In4Ga3AlN8 (P3m1), neutral Al-on-Ga antisite (site 3 of 3), 48-atom cell by r²SCAN => average outward relaxation of the first-neighbor shell around the defect -0.057 Å, largest displacement magnitude among host-lattice atoms 0.057 Å
HfSn$_3$S$_8$ (Cm), V$_{\mathrm{S}}^{0}$ center (site 8 of 8), 24-atom cell by optB86b-vdW (remark: doubtful) => net magnetic moment of the simulation cell (spin only) 0.220 μB, largest on-site spin moment 0.042 μB
AgInS2 (Pna21), (100) surface, 10.5 Å film by r2SCAN+rVV10 => specific surface energy 0.5 J/m²
half-Heusler TiPtSn (F-43m), neutral O interstitial, 24-atom cell by r²SCAN => largest displacement magnitude among host-lattice atoms 0.214 Å